DFT results

antifluorite Na2S in Fm-3m, +1.6% biaxial strain parallel to (001), zero out-of-plane strain / HSE06@PBE / theoretical Eg^dir 3.255 eV
β-GeBr4, (001) plane strained biaxially by +1.5% / HSE06@PBE / theoretical Eg^dir 4.236 eV